Calculated properties

Q: What does r2SCAN meta-GGA give for CaNi₄SbAs₂ [P4/mmm]?
A: The formation energy is -0.5 eV/atom.

Q: What does r2SCAN meta-GGA give for AgBS₂ [P2₁]?
A: The mean Bader charge (Ag) is 0.46 e, the mean Bader charge (B) is 1.74 e and the mean Bader charge (S) is -1.10 e.

Q: What does r2SCAN meta-GGA give for RhPtZnIn [Pmmm]?
A: The interband ε2 (3 eV) is 11 and the interband ε2 (5 eV) is 7.0.

Q: What does r2SCAN meta-GGA give for NiRhIn₂ [P4/mmm]?
A: The interband ε2 (3 eV) is 8.2 and the interband ε2 (5 eV) is 8.0.

Task: estimate the r2SCAN meta-GGA result for Au3InGaSb [P21/m].
Answer: electrons per atom (filled shells, Ga 4s) 1.4, band centre from the Fermi level (filled shells, Ga 4s) -6.14 eV, electrons per atom (filled shells, Ga 4p) 2.0, band centre from the Fermi level (filled shells, Ga 4p) -4.34 eV, electrons per atom (filled shells, Sb 5s) 1.8 and band centre from the Fermi level (filled shells, Sb 5s) -9.17 eV

Task: estimate the HSE06 hybrid DFT result for C32H28Ag2F2N2O4 [P-1].
Answer: calculated least direct gap 3.70 eV and calculated band gap with spin-orbit coupling 3.61 eV

Q: What does r2SCAN meta-GGA give for Mg₃Pd₂Zn₇ [R3̄m] (remark: metallic, and in good metals electrons carry most of the heat)?
A: The bulk over shear modulus is 2.02, the longitudinal sound speed is 4.73 km/s, the transverse sound speed is 2.59 km/s, the mean sound speed is 2.88 km/s, the Debye temperature is 340 K and the minimum lattice thermal conductivity is 0.87 W/(m K).

Q: What does r2SCAN+rVV10 give for Cs₄OF [C2/m]?
A: The formation energy is -1.6 eV/atom.

Task: estimate the r2SCAN+rVV10 result for TlBiZn2Cl8 [R-3].
Answer: field gradient Vzz (Tl) 2.87 ×10²¹ V/m², field gradient's asymmetry (Tl) 0.00, field gradient Vzz (Bi) -1.30 ×10²¹ V/m², field gradient's asymmetry (Bi) 0.00, quadrupole coupling size (Bi) 13.3 MHz and highest NQR line (Bi) 2.22 MHz

Task: estimate the HSE06 hybrid DFT result for InF₃ (indium fluoride) [R3̄c].
Answer: calculated least direct gap 6.47 eV and calculated band gap with spin-orbit coupling 6.46 eV
In experiments on it, the band gap is 8.2 eV.

Task: estimate the HSE06 hybrid DFT result for (NH4)2H2P2O6 [Pccn].
Answer: calculated band gap 6.8 eV

Q: What does r2SCAN meta-GGA give for alpha-HC(NH2)2SnI3 [Amm2]?
A: The electrons per atom (filled shells, Sn 5s) is 1.9, the band centre from the valence band top (filled shells, Sn 5s) is -6.34 eV, the electrons per atom (filled shells, Sn 5p) is 1.4, the band centre from the valence band top (filled shells, Sn 5p) is -3.43 eV, the electrons per atom (filled shells, C 2p) is 2.2 and the band centre from the valence band top (filled shells, C 2p) is -8.45 eV.

Task: estimate the r2SCAN+U result for Sr₂FeRuO₆ [C2/m].
Answer: electron effective mass 2.30 m_e

Task: estimate the r2SCAN+U result for V₇O₁₃ [P1].
Answer: mean Bader charge (V) 2.14 e and mean Bader charge (O) -1.15 e

Task: estimate the r2SCAN meta-GGA result for HfZr2O [Pnna].
Answer: field gradient Vzz (Hf) 4.87 ×10²¹ V/m², field gradient's asymmetry (Hf) 0.81, quadrupole coupling size (Hf) 396 MHz, highest NQR line (Hf) 79.0 MHz, field gradient Vzz (Zr) 2.68 ×10²¹ V/m² and field gradient's asymmetry (Zr) 0.87

Task: estimate the r2SCAN meta-GGA result for MgZrZn₆ [Amm2].
Answer: mean Bader charge (Mg) 1.57 e, mean Bader charge (Zr) 1.28 e and mean Bader charge (Zn) -0.47 e

Q: What does r2SCAN meta-GGA give for K₅TaO₄Cl₂ [Amm2]?
A: The volume is 23 Å³/atom.

Task: estimate the r2SCAN meta-GGA result for Ta₂Ge [Pnma].
Answer: nearest neighbours (Ta–Ge) 2.58 Å

Q: What does r2SCAN meta-GGA give for Ti₅NbRh₂ [I4/mmm]?
A: The magnetic moment is 0.0 μB/atom.

Task: estimate the r2SCAN meta-GGA result for Ba₄InIr₃O₁₂ [C2/m].
Answer: states at the Fermi level 0.29 per eV per atom

Q: What does r2SCAN meta-GGA give for Sc₈Sb [I4/mmm]?
A: The nearest neighbours (Sc–Sb) is 3.15 Å and the nearest neighbours (Sc–Sc) is 3.17 Å.

Task: estimate the r2SCAN meta-GGA result for W3Al2Si4 [C2].
Answer: bulk modulus 215 GPa

Q: What does r2SCAN+rVV10 give for RbLaSnSe₃ [P2₁/m]?
A: The band centre from the valence band top (filled shells, Sn 5s) is -6.05 eV, the electrons per atom (filled shells, Sn 5p) is 2.0, the electrons per atom (filled shells, Se 4p) is 4.7 and the band centre from the valence band top (filled shells, Se 4p) is -2.02 eV.

Q: What does r2SCAN shifted to the HSE06 gap give for KLiHgS₂ [I4̄m2]?
A: The calculated onset above band gap is 0.07 eV, the onset of direct absorption at 10 per μm is 2.87 eV, the direct absorption at 589 nm is 1.4 per μm and the efficiency of an ideal solar cell 0.5 μm thick by direct absorption is 21.1 %.